DFT results

Task: estimate the HSE06 with spin–orbit coupling result for monoclinic AgGaTeSe (No. 9).
Answer: relaxation-time-normalized electrical conductivity of the undoped crystal along its most conductive axis at 600 K 2.4e-05 ×10¹⁸ per Ω m s, relaxation-time-normalized electrical conductivity of the undoped crystal along its most conductive axis at 900 K 0.0023 ×10¹⁸ per Ω m s, σ/τ (no doping, second principal direction, T = 600 K) 2.1e-05 ×10¹⁸ per Ω m s, σ/τ (no doping, second principal direction, T = 900 K) 0.0021 ×10¹⁸ per Ω m s, undoped electrical conductivity normalised by relaxation time τ (third principal axis, 600 K) 2e-05 ×10¹⁸ per Ω m s and undoped electrical conductivity normalised by relaxation time τ (third principal axis, 900 K) 0.0021 ×10¹⁸ per Ω m s

Task: estimate the r2SCAN+U result for monoclinic MgVSi2O6 (No. 15) (temp. 600 K).
Answer: phonon frequency below which 50% of the heat is carried for a grain size of 100 nm 117 cm⁻¹ and phonon frequency below which 90% of the heat is carried for a grain size of 100 nm 383 cm⁻¹

Q: What does DFT (r2SCAN) give for rhombohedral Mn5Al8 (temp. 300 K) (remark: metallic, and in good metals electrons carry most of the heat; the lattice part leaves out scattering by electrons, so may be too high)?
A: The lattice thermal conductivity (kL) is 2.6 W/mK, the isotopically pure lattice thermal conductivity is 2.6 W/mK, the κ_lat (grain size 100 nm) is 2.0 W/mK, the lattice thermal diffusivity αL is 1.0 mm²/s, the isochoric heat capacity Cv is 2.55 MJ/(m³ K) and the heat-capacity-weighted relative anharmonic linewidth (% of phonon frequency) is 1.9.

Task: estimate the DFT (r2SCAN) result for Sr2Bi2O2S3 (C2/m) (at 300 K).
Answer: phonon frequency below which 50% of the heat is carried for a grain size of 100 nm 62 cm⁻¹ and phonon frequency below which 90% of the heat is carried for a grain size of 100 nm 234 cm⁻¹

Task: estimate the r2SCAN with spin–orbit coupling result for electrons in Ba2ZnAsN (P21/m) (remark: The undoped crystal's own electrons and holes change the coefficient by 10 μV/K or more up to 10¹⁹ per cm³ at 900 K, and the second set's often at heavier doping and lower temperature too. Those values hang on the gap, and on giving electrons and holes the same relaxation time. r2SCAN usually makes a gap too narrow. HSE06 gives these bands a gap of 1.31 eV).
Answer: 600 K Seebeck coefficient when doped to 1e+18 carriers per cubic centimeter -668 μV/K, 600 K Seebeck coefficient when doped to 1e+19 carriers per cubic centimeter -472 μV/K, 600 K Seebeck coefficient when doped to 1e+20 carriers per cubic centimeter -276 μV/K and 600 K Seebeck coefficient when doped to 1e+21 carriers per cubic centimeter -97 μV/K

Q: What does DFT (r2SCAN) give for trigonal LaBiO2S (No. 156) (remark: signs depend on the cell's orientation)?
A: The electronic contribution to the Pockels coefficient r51 is -1.61 pm/V, the electronic contribution to the Pockels coefficient r13 is -1.62 pm/V, the electronic contribution to the Pockels coefficient r33 is -0.18 pm/V and the electronic contribution to the Pockels coefficient r22 is -1.33 pm/V.

Task: estimate the DFT (r2SCAN) result for orthorhombic Ba2Sc2O5 (No. 46) (temp. 600 K).
Answer: a-axis lattice thermal conductivity 1.6 W/mK, lattice thermal conductivity κl in the b direction 1.7 W/mK and lattice thermal conductivity along [001] 2.2 W/mK

Task: estimate the r2SCAN with spin–orbit coupling result for p-type carriers in triclinic GaSe2 (No. 2) (remark: The undoped crystal's own electrons and holes change the coefficient by 10 μV/K or more up to 10¹⁸ per cm³ at 600 K and up to 10¹⁹ at 900 K, and the second set's often at heavier doping and lower temperature too. Those values, of which some even have their sign reversed, hang on the gap, and on giving electrons and holes the same relaxation time. r2SCAN usually makes a gap too narrow. HSE06 gives these bands a gap of 1.34 eV).
Answer: 300 K Seebeck coefficient when doped to 1e+18 carriers per cubic centimeter 674 μV/K, 300 K Seebeck coefficient when doped to 1e+19 carriers per cubic centimeter 476 μV/K, 300 K Seebeck coefficient when doped to 1e+20 carriers per cubic centimeter 280 μV/K and 300 K Seebeck coefficient when doped to 1e+21 carriers per cubic centimeter 99 μV/K